Calculated properties

orthorhombic ScZr₂Fe in Pnma was studied in HISS+SOC, where its density of states within about 0.4 eV of the Fermi level equals 0.733 states/eV per atom.

Within HSE06, substitutional sodium on the calcium site (Na_Ca) in cubic CaAgCu₄ in F4̄3m (1 of 4 replaced) is found to have a density of states within about 0.4 eV of the Fermi level of 0.280 states/eV per atom.

Within HSE06, V7PbAl4C4 in Cm (far pair) is found to have a density of states within about 0.4 eV of the Fermi level of 0.405 states/eV per atom.

Within r²SCAN+SOC, a neutral strontium antisite on the zirconium site (Sr_Zr) in cubic Sr₂ZrAlO₆ in Fm3̄m (40 atoms per supercell) is found to have a density of states within about 0.4 eV of the Fermi level of 0.633 states/eV per atom.

Within LDA, substitutional hafnium on the scandium site (Hf_Sc) in tetragonal ScAlGe in P4/nmm (1 of 8 replaced) is found to have a density of states within about 0.4 eV of the Fermi level of 0.477 states/eV per atom.

Within r2SCAN, a neutral Li interstitial in GeSi6C6Sn in Cm (42-atom cell) is found to have a density of states within about 0.4 eV of the Fermi level of 0.102 states/eV per atom.

Substitutional arsenic on the ruthenium site (As_Ru) in tetragonal Ca₂Ru₂O₇ in I4₁/amd (1 of 8 replaced) was studied in HSE06 (remark: doubtful: the cells may differ in a second way, such as a distortion that only some of them made, so their differences needn't come from the stated change), where its density of states within about 0.4 eV of the Fermi level equals 0.315 states/eV per atom.

A neutral cesium-site vacancy (V_Cs) in cubic Cs₂NaWF₆ in Fm3̄m (30 atoms per supercell) was studied in r2SCAN (remark: doubtful: the average over energy may be far from the value at the Fermi level itself, and can even change the other way), where its density of states within about 0.4 eV of the Fermi level equals 0.866 states/eV per atom.

Within HSEsol, substitutional beryllium on the chromium site (Be_Cr) in C11b Cr₂Al (1 of 18 replaced) is found to have a density of states within about 0.4 eV of the Fermi level of 0.422 states/eV per atom.

Within SOGGA, O substituting for C (site 1 of 2) in TaNb2CN2 in P3m1 (1 in 8) is found to have a density of states within about 0.4 eV of the Fermi level of 0.302 states/eV per atom.

Substitutional cadmium on the gallium site (Cd_Ga) in orthorhombic Mg₂Zn₃Ga₄ in Fmmm (1 of 16 replaced) was studied in BEEF-vdW, where its density of states within about 0.4 eV of the Fermi level equals 0.331 states/eV per atom.

A neutral silver-site vacancy (V_Ag) (site 3 of 4) in triclinic Ag₇Al in P1̄ (24 atoms per supercell) was studied in r²SCAN+rVV10, where its density of states within about 0.4 eV of the Fermi level equals 0.270 states/eV per atom.